With r²SCAN, we obtain for gold on the rhodium site in GaRh2V [P4/mmm] (site fraction 1/16) a lattice constant a of 2.803 Å, a lattice constant c of 6.924 Å, a mean distance from the doped site to its 12 nearest neighbours of 2.740 Å and a change in volume per atom of 0.956 %.
With PBEsol+SOC, we obtain for the (10-10) face of PdSnU [P6_3/mmc] (film 8.5 angstroms in thickness) a work function of 4.69 eV.
With MACE-MPA-0 (machine-learned potential), we obtain for AgAuIr2Ti8 [I4/mmm] a volume of 16.3 Å³ per atom.
Calculations on AsYZr [I4/mmm] with r²SCAN yield a formation energy of -1.15 eV per atom.
Calculations on Mo5NbTaTi [Immm] with GGA-PBEsol yield a density of states within about 0.4 eV of the Fermi level of 0.786 states/eV per atom and an energy of mixing from TiTa2Mo5 and TiNb2Mo5 in the I4/mmm structure of 0.203 meV/atom.
With GGA-PBEsol, we obtain for Ta13Nb3 [Amm2] a density of states within about 0.4 eV of the Fermi level of 1.294 states/eV per atom.
With HISS, we obtain for a (100) film of PtTi2 (t ≈ 8 Å, outermost Pt atoms replaced with Ag) a work function of 3.60 eV.
With BEEF-vdW, we obtain for Lu4As2SbBi [P2/m] a density of states within about 0.4 eV of the Fermi level of 0.173 states/eV per atom.